Simulation summary

A neutral chromium vacancy (V(Cr)) in WCr₂ (Fd3̄m, #227) (supercell of 24 atoms) was studied in r2SCAN meta-GGA, where its average DOS within approximately ±0.4 eV of the Fermi level equals 1.050 states/eV per atom.
A neutral Ti-on-In antisite in Ti4ZnInN2 (P-6m2) (32-atom cell) was studied in HSE06 hybrid DFT, where its average DOS within approximately ±0.4 eV of the Fermi level equals 0.439 states/eV per atom.
Within DFT (PBEsol), a neutral carbon vacancy (V(C)) (next to 1 C) in disilicon carbide (Si₂C) (P2/m, #10) (supercell of 24 atoms) is found to have an average DOS within approximately ±0.4 eV of the Fermi level of 0.209 states/eV per atom.
Within r2SCAN-L, neutral antisite platinum on the arsenic sublattice (Pt(As)) (site 2 of 2) in CaPtAs (P6̄m2, #187) (supercell of 36 atoms) (remark: doubtful) is found to have an average DOS within approximately ±0.4 eV of the Fermi level of 0.457 states/eV per atom.
Within DFT (PBEsol), W₂Al₅ (P4/mbm, #127) is found to have an average DOS within approximately ±0.4 eV of the Fermi level of 0.443 states/eV per atom, a polycrystalline shear modulus in the Voigt-Reuss-Hill approximation of 84.06 GPa, a Hill-averaged Young's modulus of 212.8 GPa, a c11 of 261.4 GPa, a c12 of 102.2 GPa and a c13 of 58.94 GPa.
Within r2SCAN meta-GGA, Sc₂CrPt₉ (P4/mmm, #123) is found to have an average DOS within approximately ±0.4 eV of the Fermi level of 0.792 states/eV per atom, a spin polarization ratio near the Fermi energy of 26.26 % and a maximum site-projected spin moment of 3.315 μB.
Ag9Cu3Sn4 (Pm) was studied in WC (remark: doubtful), where its average DOS within approximately ±0.4 eV of the Fermi level equals 0.287 states/eV per atom.
The neutral zinc self-interstitial (Znᵢ) in Zn₃GeSb₄ (I4̄2m, #121) (supercell of 32 atoms) was studied in r2SCAN meta-GGA, where its average DOS within approximately ±0.4 eV of the Fermi level equals 0.371 states/eV per atom.
Within SOGGA, Pb substituting for Ag in LaAu10Ag2 (P-1) (1 in 4) is found to have an average DOS within approximately ±0.4 eV of the Fermi level of 0.353 states/eV per atom.
A neutral carbon vacancy (Vac(C)) in V₂CS₂ (P3̄m1, #164) (supercell of 35 atoms) was studied in HISS, where its average DOS within approximately ±0.4 eV of the Fermi level equals 0.280 states/eV per atom.
Within MGGAC, a bromine-for-sulfur substitution (Br(S)) (site 3 of 4) in TaReS₄ (P1̄, #2) (1/24 substitution) is found to have an average DOS within approximately ±0.4 eV of the Fermi level of 0.227 states/eV per atom.
Al substituting for Zn in LaPt2ZnSi (P4/nmm) (12.5% Al) was studied in DFT (PBEsol), where its average DOS within approximately ±0.4 eV of the Fermi level equals 0.697 states/eV per atom.
Fe substituting for Ni in Ru2NiCuAl4 (Cm) (1 in 4) was studied in r2SCAN meta-GGA, where its average DOS within approximately ±0.4 eV of the Fermi level equals 0.362 states/eV per atom.
Within SOGGA11, CoNiInSb (Pmma, #51) is found to have an average DOS within approximately ±0.4 eV of the Fermi level of 0.733 states/eV per atom, a spin polarization ratio near the Fermi energy of -28.42 % and a maximum site-projected spin moment of 0.797 μB.
Within r2SCAN meta-GGA, a sulfur-for-nitrogen substitution (S(N)) (next to 4 Hf and 2 Zr) in HfZr₃TiN₅ (I4mm, #107) (1/25 substitution) is found to have an average DOS within approximately ±0.4 eV of the Fermi level of 0.368 states/eV per atom.
Within MS-B86bl, Ca2YAg (P4mm) is found to have an average DOS within approximately ±0.4 eV of the Fermi level of 1.012 states/eV per atom.